Calculated properties

We ran HSE06 on monoclinic Na<sub>5</sub>Fe<sub>3</sub>F<sub>14</sub> (P2<sub>1</sub>/c, No. 14) and found that its electronic dielectric constant is 2.12, its index of refraction is 1.45, its birefringence is 0.010, its sub-bandgap reflectance is 0.034 and its electronic polarizability α<sub>e</sub> is 18.0 Å³ per formula unit.

We ran r2SCAN+U and HSE06 on monoclinic Mn<sub>2</sub>VO<sub>3</sub>(PO<sub>4</sub>) (Cm, No. 8) (remark: signs depend on the cell's orientation) and found that its e<sub>11</sub> is 2.07 C/m², its e<sub>12</sub> is 0.06 C/m², its e<sub>13</sub> is 0.11 C/m², its e<sub>15</sub> is -0.38 C/m², its e<sub>24</sub> is -0.12 C/m² and its e<sub>26</sub> is -0.02 C/m².

We ran r2SCAN on rhombohedral Cu<sub>3</sub>TaTeSe<sub>3</sub> (R3m, No. 160) and found that its powder d<sub>eff</sub> is 11.4 pm/V, its largest second-harmonic generation d coefficient for all-parallel polarisations is 19.0 pm/V and its Miller's rule coefficient Δ is 0.052 pm/V.

When monoclinic Sn<sub>4</sub>TeS<sub>3</sub> (Pm, No. 6) is calculated with r2SCAN+SOC (remark: The undoped crystal's own electrons and holes change the coefficient by 10 μV/K or more up to 10¹⁸ per cm³ at 600 K and up to 10¹⁹ at 900 K, and the second set's often at heavier doping and lower temperature too. Those values hang on the gap, and on giving electrons and holes the same relaxation time. r2SCAN usually makes a gap too narrow. HSE06 gives these bands a gap of 0.67 eV), the largest principal value of the undoped σ/τ tensor at room temperature is 7.2e-05 ×10¹⁸ per Ω m s, the largest principal value of the undoped σ/τ tensor at 600 K is 0.046 ×10¹⁸ per Ω m s, the largest principal value of the undoped σ/τ tensor at 900 K is 0.50 ×10¹⁸ per Ω m s, the undoped electrical conductivity normalised by relaxation time τ (second principal axis, 300 K) is 6.5e-05 ×10¹⁸ per Ω m s, the undoped electrical conductivity normalised by relaxation time τ (second principal axis, 600 K) is 0.037 ×10¹⁸ per Ω m s and the undoped electrical conductivity normalised by relaxation time τ (second principal axis, 900 K) is 0.37 ×10¹⁸ per Ω m s.

When holes in NiSiTe (Pca21) is calculated with r2SCAN+SOC (remark: The undoped crystal's own electrons and holes change the coefficient by 10 μV/K or more up to 10²¹ per cm³ at 300 K, up to 10²¹ at 600 K and up to 10²¹ at 900 K, and the second set's often at heavier doping and lower temperature too. Those values hang on the overlap, and on giving electrons and holes the same relaxation time. r2SCAN can close a real gap. HSE06 gives these bands no gap), the maximum PF/τ at room temperature is 21 ×10¹⁰ W/(m K² s), the maximum PF/τ at 600 K is 50 ×10¹⁰ W/(m K² s) and the maximum PF/τ at 900 K is 60 ×10¹⁰ W/(m K² s).

When electron carriers in trigonal Ba<sub>3</sub>HfTi<sub>2</sub>O<sub>9</sub> (P-3m1, No. 164) is calculated with r2SCAN+SOC, the thermoelectric power at room temperature and a carrier density of 1e+18 cm⁻³ is -616 uV/K, the thermoelectric power at room temperature and a carrier density of 1e+19 cm⁻³ is -419 uV/K, the thermoelectric power at room temperature and a carrier density of 1e+20 cm⁻³ is -233 uV/K and the thermoelectric power at room temperature and a carrier density of 1e+21 cm⁻³ is -91 uV/K.

When orthorhombic CoPS (Pca2<sub>1</sub>, No. 29) is calculated with r2SCAN, the ε(0) is 20.3.

When orthorhombic Cs<sub>2</sub>Pd<sub>3</sub>Se<sub>4</sub> (Fmmm, No. 69) is calculated with r2SCAN+rVV10, the mean Cs on-site force constant is 27 N/m, the mean Pd on-site force constant is 165 N/m and the mean Se on-site force constant is 124 N/m.

We ran HSE06+SOC on electron carriers in tetragonal YSc(AsO<sub>4</sub>)<sub>2</sub> (I-4m2, No. 119) and found that its peak thermoelectric power factor per relaxation time at room temperature for a thermopower magnitude of 100 μV/K or more is 3.0 ×10¹⁰ W/(m K² s) and its peak thermoelectric power factor per relaxation time at 600 K for a thermopower magnitude of 100 μV/K or more is 20 ×10¹⁰ W/(m K² s).

When monoclinic Ba<sub>2</sub>Cu(PO<sub>4</sub>)<sub>2</sub> (C2/m, No. 12) is calculated with r2SCAN and HSE06, the electronic dielectric constant is 2.67, the ε<sub>ionic</sub> is 3.78, the index of refraction is 1.63, the birefringence is 0.065, the sub-bandgap reflectance is 0.058 and the electronic polarizability α<sub>e</sub> is 17.8 Å³ per formula unit.

We ran HSE06+SOC on hexagonal Pd<sub>2</sub>Ge and found that its intrinsic a-axis conductivity normalised by the relaxation time τ at room temperature is 470 ×10¹⁸ per Ω m s, its intrinsic a-axis conductivity normalised by the relaxation time τ at 600 K is 480 ×10¹⁸ per Ω m s, its intrinsic a-axis conductivity normalised by the relaxation time τ at 900 K is 480 ×10¹⁸ per Ω m s, its intrinsic σ/τ along c at room temperature is 690 ×10¹⁸ per Ω m s, its intrinsic σ/τ along c at 600 K is 690 ×10¹⁸ per Ω m s and its intrinsic σ/τ along c at 900 K is 690 ×10¹⁸ per Ω m s.

When InS (Pnnm) (at 600 K) is calculated with r2SCAN, the cutoff frequency for 50% of the phonon heat transport in 100 nm grains is 42 1/cm and the cutoff frequency for 90% of the phonon heat transport in 100 nm grains is 98 1/cm.